{"compound": "VCr₂Ga(011) slab", "space_group": "No. 40", "system": "terminated by half a layer of V, with VCrGa beneath", "method": "DFT (r2SCAN)", "work function [eV]": 3.93}
{"compound": "La₅Pb₃(0001) slab", "space_group": "No. 193", "system": "terminated by 2 La, with La₃Pb₃ beneath", "method": "DFT (r2SCAN)", "work function [eV]": 2.33}
{"compound": "D024 TiPd₃(101̄1) slab", "space_group": "No. 194", "system": "terminated by half a layer of Pd, with TiPd beneath", "method": "DFT (r2SCAN)", "work function [eV]": 4.61}
{"compound": "PdN2Se", "space_group": "Cmcm", "system": "(010) surface, ending in 2 N over Se", "method": "r2SCAN+rVV10", "work function [eV]": 5.21}
{"compound": "PtTi₄S₈(312̄) slab", "space_group": "No. 12", "system": "terminated by 2 S, with Ti, Ti, 2 S and 2 S beneath", "method": "DFT (r2SCAN)", "work function [eV]": 5.31}
{"compound": "Zr₃InC(010) slab", "space_group": "No. 63", "system": "terminated by half a layer of In, with 2 Zr beneath", "method": "DFT (r2SCAN)", "work function [eV]": 3.95}
{"compound": "ZrRh₃B(111) slab", "space_group": "No. 221", "system": "ZrRh₃-terminated, with B beneath", "method": "DFT (r2SCAN)", "work function [eV]": 5.08}
{"compound": "CaPdIn4", "space_group": "Cmcm", "system": "(010) surface, ending in In over Ca", "method": "DFT (r2SCAN)", "work function [eV]": 3.92}
{"compound": "ErPdSn", "space_group": "P-62m", "system": "(11-21) surface, ending in PdSn over Er", "method": "DFT (r2SCAN)", "work function [eV]": 4.26}
{"compound": "Sc2TiRh5B2", "space_group": "P4/mbm", "system": "(110) surface, ending in B over 2 Rh (out of ScRh2) and 2 Ti", "method": "DFT (r2SCAN)", "work function [eV]": 4.67}
{"compound": "MgPt₅P(001) slab", "space_group": "No. 123", "system": "terminated by half a layer of P, with 2 Pt beneath", "method": "DFT (r2SCAN)", "work function [eV]": 5.38}
{"compound": "L12 ZrIr₃(110) slab", "system": "ZrIr-terminated, with 2 Ir beneath", "method": "DFT (r2SCAN)", "work function [eV]": 3.83}
{"compound": "ZrV2Ga4", "space_group": "I4/mmm", "system": "(101) surface, ending in 2 Ga over V", "method": "DFT (r2SCAN)", "work function [eV]": 4.62}
{"compound": "MnFe₂Ge₂(101) slab", "space_group": "No. 51", "system": "Ge-terminated, with MnFe beneath", "method": "DFT (r2SCAN)", "work function [eV]": 4.47}
{"compound": "Ti₁₅TaO₃₂(201) slab", "space_group": "No. 115", "system": "terminated by 8 O, with 8 Ti beneath", "method": "r2SCAN+U", "work function [eV]": 4.29}
{"compound": "UAl2", "space_group": "Fd-3m", "system": "(110) surface, ending in Al over UAl", "method": "DFT (r2SCAN)", "work function [eV]": 4.24}
{"compound": "LaIr3", "space_group": "R-3m", "system": "(0001) surface, ending in Ir over La", "method": "DFT (r2SCAN)", "work function [eV]": 3.17}
{"compound": "Zr₂Ti₂N₃(001) slab", "space_group": "No. 12", "system": "Ti-terminated, with N beneath", "method": "DFT (r2SCAN)", "work function [eV]": 3.54}
{"compound": "Mg8Ga", "space_group": "I4/mmm", "system": "(100) surface, ending in half a plane of Mg2Ga over 2 Mg", "method": "DFT (r2SCAN)", "work function [eV]": 3.70}
{"compound": "Co₆GaAl₅(001) slab", "space_group": "No. 65", "system": "terminated by 3 Co, with 3 Al beneath", "method": "DFT (r2SCAN)", "work function [eV]": 4.37}
{"compound": "LaAu3Ge", "space_group": "Cm", "system": "(11-1) surface, ending in half a plane of Au over La", "method": "DFT (r2SCAN)", "work function [eV]": 3.56}
{"compound": "BaV₈O₁₆(001) slab", "space_group": "No. 2", "system": "terminated by 2 O, with 2 O and 2 V beneath", "method": "DFT (r2SCAN)", "work function [eV]": 5.85}
{"compound": "Eu₃Pd₄As₄(010) slab", "space_group": "No. 47", "system": "Eu₂PdAs₂-terminated, with EuPd₃As₂ beneath", "method": "DFT (r2SCAN)", "work function [eV]": 3.56}
{"compound": "Zr₉Mo₄O₃(101̄0) slab", "space_group": "No. 194", "system": "Zr₄Mo-terminated, with 2 Mo beneath", "method": "DFT (r2SCAN)", "work function [eV]": 3.87}